DFT results

[r2SCAN] Ti₅C₃P₂ (No. 166), V_Ti× defect (site 1 of 3), periodic cell with 40 atoms: average DOS within approximately ±0.4 eV of the Fermi level = 0.389 states/eV per atom
[vdW-DF3-opt1] Ba3Sc2BiO9 (P-3m1): average DOS within approximately ±0.4 eV of the Fermi level = 0.600 states/eV per atom
[PBEsol] Ti3Rh2NiGaAl2 (Amm2), neutral Rh vacancy, 27-atom cell: average DOS within approximately ±0.4 eV of the Fermi level = 0.701 states/eV per atom
[r2SCAN] SnSc₄Se₃ (No. 65): average DOS within approximately ±0.4 eV of the Fermi level = 0.454 states/eV per atom
[r2SCAN+rVV10] ditungsten trinitride (No. 194), B_N defect (3-fold site), 1/24 substitution: average DOS within approximately ±0.4 eV of the Fermi level = 0.206 states/eV per atom
[r2SCAN+SOC] Al₃Nb₄ (No. 65): average DOS within approximately ±0.4 eV of the Fermi level = 0.755 states/eV per atom
[PBEsol] Co₃Si (No. 194), Cd_Co defect, 1/18 substitution: average DOS within approximately ±0.4 eV of the Fermi level = 1.347 states/eV per atom
[r2SCAN] Al₃RhTa₂ (No. 194), Ta-site vanadium, 1/12 substitution: average DOS within approximately ±0.4 eV of the Fermi level = 0.580 states/eV per atom
[r2SCAN] SnPt₂Sb₃ (No. 6), V_Sb× defect (site 3 of 3), periodic cell with 24 atoms: average DOS within approximately ±0.4 eV of the Fermi level = 0.372 states/eV per atom
[HSE12] Ru₆ZrP₄ (No. 187), V_Ru× defect (11-fold site), periodic cell with 33 atoms: average DOS within approximately ±0.4 eV of the Fermi level = 0.249 states/eV per atom
[rVV10] NbW3Se7Te (P3m1), S substituting for Se (site 4 of 7), 1 in 21: average DOS within approximately ±0.4 eV of the Fermi level = 0.310 states/eV per atom
[r2SCAN+SOC] Cu3SbTe4 (I-42m): average DOS within approximately ±0.4 eV of the Fermi level = 0.336 states/eV per atom